DFT results

monoclinic ZrO2 (P21/c), Mg on Zr's site next to a vacancy of O, in its lowest form at each charge; DFT (r2SCAN) (remark: its two charges lie on unlike sites or axes; one charge would lose its carrier to a band; not checked against measurements); (-1/-2) thermodynamic transition level above the valence band edge 4.16 eV; d(ET − EV)/dp, -1/-2 level 3 meV/GPa; pressure dependence of the (-1/-2) level depth below EC, d(EC − ET)/dP -3 meV/GPa
gas-phase reaction between MoCl4 and CH3 yielding MoCl3 and CH3Cl by abstraction; PBE0-D3(BJ)//ωB97X-D3(BJ) (remark: the same calculation in ωB97M-V missed its lab check on activation energies); ΔH_act at 298 K (quartet PES, separated reactants as zero) 23.6 kJ/mol
anatase TiO2 with 1 Ga for Ti and 1 Ta for Ti in 16 formula units, lowest arrangement found, stress-free, space group Pmm2, the ideal anatase cell's axes a ≤ b; PBEsol on r²SCAN+rVV10 geometries (remark: this method missed its lab check); a-axis high-frequency permittivity ε∞ 6.56; b-axis optical permittivity 6.54; ε^∞_cc 6.00
Ir(111), with a quarter layer of O in fcc hollows (2×2), Si atom (in ClHSi; bonded to H and Cl, and to O and Ir of the surface) of reacted SiH2Cl2 (split into ClHSi (on Ir and O), OH (with O from the slab, with no bond to the surface) and Cl (on Ir)), coverage 0.98 per nm²; RPBE ΔSCF on r²SCAN+rVV10 geometries (remark: its lab check passed, but had no case like this; other products may be lower); Si 2p3/2 binding energy (referenced to the Fermi level, calibrated to one measured line) 100.41 eV
oxygen vacancy (V_O) in amorphous InGaZnO4 quenched at 270 K/ps, simulation cell of 168 atoms, sample ID 7, Fermi level at the conduction band bottom, energies vs. ½O2; HISS (remark: a learned potential made the glass; not checked against measurements; corrected for the glass's own relaxation); formation energy at the most stable site in charge state +2 2.83 eV
pristine molybdenum (110) substrate, Mo atom (in ClMoO2; bonded to 2 O and Cl, and to 3 Mo of the surface) of reacted MoO2Cl2 (split into ClMo (on Mo), 2 × O (on Mo) and Cl (on Mo)), coverage = 0.89/nm2; r²SCAN ΔSCF on r²SCAN+rVV10 geometries (remark: not checked against measurements; other products may be lower; less sure for a transition metal in a compound); Mo 3d5/2 core-level shift (CLS) referenced to Mo with 2 O and 2 Cl neighbors in the free MoO2Cl2 molecule, with the adsorbate-free substrate's work function added -7.19 eV; initial-state Mo 3d5/2 binding-energy shift vs. Mo bound to 2 O and 2 Cl in MoO2Cl2(g), with the adsorbate-free surface's work function added -3.11 eV; final-state (screening) part of the Mo 3d5/2 shift (relative to Mo bonded to 2 O and 2 Cl in gaseous MoO2Cl2, after adding the adsorbate-free surface's work function) -4.08 eV
polar orthorhombic (Pca21) HfO2 with Nd on 6.25% of the cation sites and compensating vacancies on 1.56% of the O sites, (111) film at -2% biaxial strain, one quasi-random Hf30Nd2O63 cell; DFT (r2SCAN) (remark: not checked against measurements); tr(ε^S)/3 (static, relative) 21.6; ε⊥ (static, normal to the film plane, fixed strain) 23.6; tr(ε∞)/3 4.67; clamped static relative permittivity along a (long axis) 19.0; low-frequency dielectric constant along [010], clamped cell 22.6; εc at fixed strain (static, polar axis) 23.2
gaseous Ir(C2H4)2⁺, singlet, cation of: bis(ethylene)iridium; ωB97M-V//ωB97X-D3(BJ) (remark: a ground state's spin is unsure; the ion may have a lower form); singlet–triplet electronic energy gap (ET − ES) 0.07 eV
bcc Mo(110) / Pd3Si-terminated Fe2P-type Pd2Si(0001) junction, bottom-to-top order, 21:4 surface-cell match, maximum strain 1.6%, 14° twist between close-packed rows of successive crystals; LAK + Landauer transport (remark: the same calculation in r2SCAN missed its lab check on sharp joins of pure metals; an idealized interface; may not be converged); ASR (area-specific resistance) 2.37 fΩ m²; ⟨R⟩ for electrons impinging from the bottom Mo lead 76.7 %; averaged electron reflection probability from the overlying Pd2Si side 47.2 %; ballistic Landauer conductance per unit area 0.2619 ×10¹⁵ S/m²
Ni(CO)4(ads) on clean Cu(111), molecular adsorption, coverage 1.14 nm⁻²; r²SCAN+rVV10; shortest adsorbate–surface Ni–Cu distance 2.52 angstrom; shortest adsorbate–surface C–Cu distance 1.95 angstrom; largest change in nickel-carbon bond length on adsorption 0.157 angstrom; largest change in carbon-oxygen bond length on adsorption 0.023 angstrom
an isolated pair of neutral Al and Tl atoms, lowest electronic state found, relative to the separate atoms; scalar-relativistic r²SCAN (remark: not checked against measurements; lacks spin-orbit coupling, which matters here); pair potential V(r) at r = 1.6 Å 10.43 eV; pair potential V(r) at r = 1.8 Å 3.919 eV; pair potential V(r) at r = 2 Å 0.795 eV; pair potential V(r) at r = 2.2 Å -0.641 eV; pair potential V(r) at r = 2.4 Å -1.215 eV
GeF3-H oxidation at the Ge-H bond (oxidant: HO2⁻, solvent: water), 3 additional explicit water molecules, 1 M etchant, stepwise oxidation; LC-ωPBE-D3(BJ)/SMD//B3LYP-D4 (remark: this method missed its lab check; no saddle was found, so a constrained structure stands in for it; in ωB97M-V/SMD it lies below a neighboring minimum, so is no barrier from that side); G(TS1) − G(separated reactants) for Ge–O formation at 25 °C 29.2 kJ/mol
polar orthorhombic ZrO2 with Ti substituting for 12.5% of the cations, ε_biax = +2%, (111) film, one Zr28Ti4O64 SQS, monodomain, axes: 1 long, 3 along P (P = 0 in fluorite); DFT (LDA) (remark: not checked against measurements); elastic constant C11 204 GPa; elastic constant C22 338 GPa; elastic constant C33 342 GPa; elastic constant C23 92 GPa; elastic constant C13 37 GPa; elastic constant C12 59 GPa
free-standing Hf0.5Zr0.5O2 slab (parent phase: monoclinic P21/c, orientation: (-111), cation layers: 10), bare, with alternating planes of hafnium and zirconium; r²SCAN+rVV10 (remark: not checked against measurements); cation layer 1–2 spacing (numbering from the higher-E_vac side) 3.160 angstrom; cation layer 2–3 spacing (numbering from the higher-E_vac side) 3.150 angstrom; cation layer 3–4 spacing (numbering from the higher-E_vac side) 3.149 angstrom; cation layer 4–5 spacing (numbering from the higher-E_vac side) 3.148 angstrom; cation layer 5–6 spacing (numbering from the higher-E_vac side) 3.147 angstrom; cation layer 6–7 spacing (numbering from the higher-E_vac side) 3.148 angstrom
gas-phase reaction La(dmp)3 → La(dmp)2 + dmp, dmp: 3-dimethylaminopropyl; ωB97M(2)//PBE0-D3(BJ) (remark: not checked against measurements; the functionals disagree widely); bond dissociation enthalpy at 298 K 323.9 kJ/mol
hydrogenated amorphous carbon with 36 atomic percent hydrogen (simulated as C96H54), one He atom, most stable site in a single supercell, center 2.77 Å from the nearest unperturbed host atom, shortest guest–host distance d(He–H) = 2.77 Å; rev-vdW-DF2 on r²SCAN+rVV10 geometries (remark: not checked against measurements; the glass is a bond-switching model); solution energy (relative to the free gas, negative if bound) -0.06 eV
c-boron nitride, Na on the B site (Na_B); hybrid DFT (HSE06) (remark: this charge state isn't settled); closest sodium–nitrogen distance, charge state +1 1.90 angstrom; displacement of Na from the lattice site in charge state +1 0.06 angstrom; closest sodium–nitrogen distance, charge state 0 1.88 angstrom; displacement of Na from the lattice site in charge state 0 0.11 angstrom; closest sodium–nitrogen distance, charge state -1 1.85 angstrom; displacement of Na from the lattice site in charge state -1 0.13 angstrom
amorphous In-Ga-Zn-O (In:Ga:Zn = 2:1:1), O atom (bonded to 3 In and 1 Zn; 2.71 Å from the defect) at interstitial H (charge -1; as H on metal; nearest metals Zn at 1.7 Å, Zn at 1.8 Å, In at 2.1 Å, In at 3.1 Å and In at 3.3 Å); HSE06 on r²SCAN geometries (remark: such values missed their lab check; a learned potential made the glass; usually not the lowest form at this charge); nuclear quadrupole coupling constant C_Q of ¹⁷O -3.23 MHz
the gas-phase reaction GaMe2(OiPr) → GaMe(OiPr) + Me; CCSD(T)//PBE0-D3(BJ) (remark: not checked against measurements); bond dissociation enthalpy at 298 K 318.3 kJ/mol
w-GaN:Y with Y at 41.7% of cation sites, stress-free, one Ga28Y20N48 SQS, homogeneous ferroelectric reversal along the path through the layered-hexagonal nonpolar reference; r²SCAN+rVV10 (remark: not checked against measurements); energy barrier to polarisation reversal, ΔEb 179.5 meV per formula unit; end-point energy difference of the switching path (final minus initial) at fixed dopant arrangement -9.3 meV per formula unit
isolated slab with 5 metal-atom layers built from bulk ferroelectric Pca21 HfO2 in the (111) orientation, [001] polar axis, 1×2 in-plane cell, 1 OH⁻ per 90 Å² cell bound to the positive side, each balanced by one H⁺ bound to the negative side; one-shot HSE06 on r²SCAN+rVV10 orbitals and geometries (remark: not checked against measurements; sensitive to the arrangement of H); ΔIP vs. bare film (bulk VBM reference, mean of both surfaces) -0.32 eV
one Pd atom on a free-standing 1H-WSe2 sheet with an O impurity on one Se site of the upper surface, at the top of the penetration barrier; r²SCAN+rVV10; ΔE_def(sheet) 5.83 eV
gas-phase reaction V(NtBu)F3 → V(NtBu)F2 + F; PBE0-D3(BJ); V-L bond length in the reactant (L = leaving ligand, bound through F) 1.736 angstrom; total Wiberg-Mayer bond order to the dissociating ligand 0.78; relaxed stretching force constant of the bond being broken 447 N/m; net Bader charge on the leaving group in the reactant -0.62 e; bond snapping energy (electronic, unrelaxed fragments) 519 kJ/mol
the reaction SiBr3N(CH3)2* → N(CH3)2* + SiBr3* on Si-terminated TaSi2(10-12); harmonic transition-state theory on RPBE//rev-vdW-DF2 (remark: the reactant is unbound in this method, so this means little); log10(kf/s⁻¹) at 200 °C -0.5; log10(kf/s⁻¹) at 300 °C 1.8; log10(kf/s⁻¹) at 400 °C 3.5
gaseous SiF2Br, name: bromodifluorosilyl radical; binary-encounter-Bethe (BEB) theory on Hartree-Fock orbitals with an ωB97M-V threshold (remark: not checked against measurements); peak electron-impact TICS 7.79 Å²; incident electron energy at maximum ionization cross section 82 eV
hydroxylated tetragonal SrTiO3(001), SrO-ended, with 3.3 OH that bridge two Sr and 3.3 lattice OH per nm², band of the O-H stretch of OH bonded to two Sr (4 modes per cell), lateral cell size 1.2 nm²; DFT-PBEsol (remark: not checked against measurements; the real surface's full reconstruction is left out); infrared band strength per cell for out-of-plane polarisation 29 km/mol
WS2 (2H polytype, P63/mmc) containing 5.7×10²⁰ Ta atoms per cm³ on 3.12% of its W lattice sites, layered crystal in bulk form, neutral dopant superlattice, r2SCAN+rVV10 cell parameters of the undoped host, SOC excluded; TASK on r²SCAN+rVV10 geometries (remark: not checked against measurements); rms hole–defect scattering matrix element of the dopant multiplied by supercell volume Ω, for q = 0.57 Å⁻¹ at 0.52 eV from the valence band maximum 100 eV Å³
surface reaction SiCl2CH2CHCH2_ads → CH2CHCH2_ads + SiCl2_ads on NiSi2(111), Si termination; rev-vdW-DF2 (remark: not checked against measurements); energy of reaction with all species adsorbed separately 0.53 eV
Hf(OEt)4 adsorbed on amorphous SiO2 with 4.1 Si-CH3 per nm², molecular adsorption, coverage 0.34 nm⁻²; r²SCAN+rVV10 (remark: one small patch, and a learned potential made the glass); total Bader charge summed over the adsorbate atoms, net of nuclear charge 0.00 e; vacuum level shift ΔE_vac due to adsorption 0.09 eV
amorphous Al2O3 with an amorphous HfO2 overlayer, Al atom (bonded to 4 O at 1.74 to 1.75 Å; 5.6 Å into the amorphous Al2O3 from the interface) in a stack; HSE06 ΔSCF (remark: atoms' shifts narrowly missed their lab check; one small model of the interface; the frozen core made Al's shifts 12% off in test molecules); Al 2p CLS vs. mean BE inside a-Al2O3 -0.27 eV
Ru(0001), with a quarter layer of O in hcp hollows (2×2), C atom (bonded to O and Ru, and to 3 Ru of the surface; one of 3 alike) of intact adsorbed tricarbonyl(2,3-dimethylbutadiene)ruthenium, coverage 0.99 per nm²; r²SCAN on r²SCAN+rVV10 geometries (remark: at best metastable, as a reacted form is lower); C Bader charge (ground state) 0.48 e; final-state Bader charge of C, including the core-hole charge -0.22 e; change in adsorbate Bader electron population from the ground state to the core-hole state (overestimates electron transfer) 1.08; max–min spread in initial-state C 1s chemical shifts among like atoms 0.12 eV
V_O in a-In-Ga-Zn-O (In:Ga:Zn = 4:1:1), structure 7, 174 atoms per cell; DD-PBE0 (remark: a learned potential made the glass; not checked against measurements); migration energy for long-range transport measured from the global-minimum site, charge state +2 1.45 eV